We ran DFT (PBEsol) on the AlMg2Ca3 (110) surface [P4/mmm] (film 5.4 angstroms in thickness) and found that its theoretical bandgap energy is 0.00 eV.
We ran hybrid DFT (HSE06) on the AlCuMg2 (110) surface [P4mm] (film 8.5 angstroms in thickness) and found that its theoretical bandgap energy is 0.00 eV.
When the CuAg5 (010) surface [Amm2] (film 4.2 angstroms in thickness) is calculated with HSE12, the theoretical bandgap energy is 0.00 eV.
We ran DFT (r2SCAN) on the Ge9C (11-20) surface [R3m] (film 7.8 angstroms in thickness) (remark: doubtful: the gap is so narrow that the bands may be crossed or inverted) and found that its theoretical bandgap energy is 0.06 eV.
We ran r²SCAN+SOC on the GaAu2La2 (100) surface [P4/mbm] (film 15.7 angstroms in thickness) and found that its theoretical bandgap energy is 0.00 eV.
When a (110) film of Au4Si (about 8 Å thick) is calculated with hybrid DFT (HSE06), the theoretical bandgap energy is 0.00 eV.
When the Rb2Se5 (010) surface [C2/m] (film 21.2 angstroms in thickness) is calculated with DFT-LDA, the theoretical bandgap energy is 0.75 eV.
We ran DFT (r2SCAN) on the (010) surface of Sc2Ge2Te5 [Cm] (5.8 Å film) and found that its theoretical bandgap energy is 1.50 eV.
We ran r²SCAN+D4 on the RbHS (100) surface [Cmcm] (film 12.2 angstroms in thickness) and found that its theoretical bandgap energy is 3.54 eV.
When the Sc5Se4S (010) surface [Immm] (film 8.0 angstroms in thickness) is calculated with HSE12s, the theoretical bandgap energy is 0.00 eV.
When Mo4Pd7Pt [C2] is calculated with vdW-DF-C09, the theoretical bandgap energy is 0.00 eV.
When Ni2VTa5 [P-4m2] is calculated with hybrid DFT (HSE06), the theoretical bandgap energy is 0.00 eV.
We ran HISS+SOC on Y2SbTe [P4/mmm] and found that its theoretical bandgap energy is 0.00 eV.
We ran HSE06+D3(BJ) on an isolated sheet of VZrHfS6 [Cm] (2-layer) and found that its theoretical bandgap energy is 0.87 eV.
When the Al6Ni3Co2Ru (100) surface [P2/m] (film 18.1 angstroms in thickness) is calculated with hybrid DFT (HSE06), the theoretical bandgap energy is 0.00 eV.
We ran PBEsol+DMFT on the CrVTaC2 (11-20) surface [R3m] (film 4.5 angstroms in thickness) and found that its theoretical bandgap energy is 0.00 eV.
We ran hybrid DFT (HSE06) on KMgSbBr4Cl2 [C2] and found that its theoretical bandgap energy is 3.89 eV.
When Pt2PdGe [C2/m] is calculated with hybrid DFT (HSE06), the theoretical bandgap energy is 0.00 eV.
We ran mBEEF on the Pd3Rh2 (10-11) surface [R-3m] (film 9.4 angstroms in thickness) and found that its theoretical bandgap energy is 0.00 eV.
When the TaHf4N4 (101) surface [I4/m] (film 11.4 angstroms in thickness) is calculated with N12, the theoretical bandgap energy is 0.00 eV.
When a (10-10)-oriented film of InRh2Ba (≈12-Å-thick layer with the outermost Rh substituted by Co, indices in the ordered crystal's lattice basis) is calculated with HSE12, the theoretical bandgap energy is 0.00 eV.
We ran r²SCAN+D3(BJ)-ATM on the Zn3ZrSc (010) surface [Cmcm] (film 12.7 angstroms in thickness) and found that its theoretical bandgap energy is 0.00 eV.
We ran hybrid DFT (HSE06) on Cu3Ca2O5 [Cmmm] and found that its theoretical bandgap energy is 0.00 eV.
When ZnMgSiO4 [Imma] is calculated with DFT (r2SCAN), the theoretical bandgap energy is 3.49 eV.
We ran hybrid DFT (HSE06) on TiScO [P4/nmm] and found that its theoretical bandgap energy is 0.00 eV.
We ran DFT (PBEsol) on CoRuNi2Si2 [Pmn21] and found that its theoretical bandgap energy is 0.00 eV.
We ran HSE06+D3 on Li2TeI6 [R-3] and found that its theoretical bandgap energy is 2.71 eV.
We ran HSEsol on the (110) surface of Mg8La [I4/mmm] (13.6 Å film) and found that its theoretical bandgap energy is 0.00 eV.
When TiRb2Br4Cl2 [I4/mmm] is calculated with DD-r²SCANH, the theoretical bandgap energy is 3.91 eV.
When the AlTi2C (11-20) surface [R3m] (film 9.1 angstroms in thickness) is calculated with HISS, the theoretical bandgap energy is 0.00 eV. In the lab, bulk AlTi2C (MAX phase) shows a band gap of 0 eV (metallic, no gap).
We ran hybrid DFT (HSE06) on AuCaAs [P63mc] (remark: doubtful: the k-points may have missed a band edge, or a crossing of bands) and found that its theoretical bandgap energy is 0.17 eV.
We ran SCAN on BeMgSi2As2P2 [C2] and found that its theoretical bandgap energy is 1.33 eV.